compound  symmetry  measured  theory  maximum local spin moment [μ_B]  direction-averaged hole mass m_h (harmonic mean) [mₑ]
I2Mn  #12  I2Mn (hexagonal, P-3m1): ordered moment 4.6 μB (for Mn, neutron diffraction)  LDA  4.348  0.621